First-principles data

Q: What does r2SCAN-L give for lead at the magnesium position in Mg2Au9Ag (space group P4/mmm) (1 in 4) (remark: doubtful: it includes the strain energy of another functional's geometry)?
A: The substitution energy is 1.93 eV.

Task: estimate the HISS result for lanthanum stannate (space group Fd-3m).
Answer: theoretical widest gap near the Fermi level 5.595 eV and theoretical gap between filled and empty levels 5.595 eV
In experiments on La2Sn2O7 (Fd-3m), the band gap is 4.5 eV (pyrochlore).

Q: What does WC give for the (11-20) surface of Mg2Zn3S3Te2 (space group R3m) (8.2 Å film) (remark: doubtful: it includes the strain energy of another functional's geometry)?
A: The surface energy is 0.42 J/m².

Q: What does r²SCAN give for a (001) slab of Hf2CoNi6 (space group C2/m) (11.9 Å film)?
A: The surface energy is 2.39 J/m².

Q: What does r²SCAN give for tin at the indium position (site 3 of 3) in La3In5 (space group Cmcm) (1 in 20)?
A: The lattice constant a is 10.49 Å, the lattice constant b is 8.484 Å, the lattice constant c is 10.63 Å, the mean distance from the doped site to its 10 nearest neighbours is 3.371 Å and the change in volume per atom is -0.088 %.

Q: What does MACE-MPA-0 (machine-learned potential) give for a neutral S vacancy (site 1 of 3) in Pb4S3Se (space group P2/m) (32-atom cell, from the pure elements) (remark: doubtful: it includes the strain energy of another functional's geometry)?
A: The formation energy is 2.01 eV.

Q: What does LDA give for Cr2Te2BrI (space group Pmm2)?
A: The density of states within about 0.2 eV of the Fermi level is 0.305 states/eV per atom, the spin polarisation near the Fermi level is 75.32 % and the largest spin moment on one atom is 3.105 μB.

Task: estimate the SevenNet-0 (machine-learned potential) result for the (110) surface of TaNb2Mo3 (space group P4/mmm) (9.0 Å film).
Answer: surface energy 2.51 J/m²

Task: estimate the optPBE-vdW result for a (0001) slab of CmCl3 (space group P6_3/m) (6.2 Å film).
Answer: largest spin moment on one atom 6.758 μB

Task: estimate the GGA-PBEsol result for Ba2AgCuO4 (space group P4/mmm).
Answer: theoretical band gap 0.00 eV

Q: What does DSH give for MgBrAt (space group C2/m)?
A: The theoretical widest gap near the Fermi level is 4.553 eV and the theoretical gap between filled and empty levels is 4.553 eV.

Task: estimate the HSE12 result for Ta4W3Mo (space group Pmmm).
Answer: density of states within about 0.4 eV of the Fermi level 0.621 states/eV per atom

Task: estimate the GGA-PBEsol result for neutral oxygen in an interstitial position in PtCu6 (space group R-3) (28-atom cell, Cu-rich).
Answer: formation energy 0.22 eV

Task: estimate the HSE result for the (110) surface of Ca2MgWN4 (space group Pmn21) (9.5 Å film).
Answer: electron affinity 1.26 eV

Task: estimate the GGA-PBEsol result for a film, in (100) orientation, of HfPtPd2 (about 10 Å thick ({110} on the underlying tetragonal axes), with Ni for the outermost Pd).
Answer: mean distance to the nearest neighbour 2.649 Å, height between the outermost atoms 7.646 Å and distance from a replaced site to the nearest atom of the rest of the film 2.571 Å

Q: What does MS0 give for Ir substituting for W in BaWO4 (space group C2/c) (1 in 4)?
A: The net spin moment of the cell is 1 μB and the largest spin moment on one atom is 0.441 μB.